- clean tungsten (110) surface, tricarbonyl(cycloheptatriene)molybdenum adsorbed on a full inhibitor layer of butanal (bound by butanal → C4H7O* + ½ H2; 4.0 per nm²), 1.48 nm² surface unit cell: transition-state theory on r2SCAN+rVV10 (remark: not checked against measurements; with estimated vibrations) log10[k_des,mol (s⁻¹)] at 150 °C 12.4